Computed values

When orthorhombic lanthanum borate (LaBO3) [Pnma, orthorhombic] is calculated with r2SCAN+rVV10, the net magnetization is 0.0 Bohr magnetons per atom.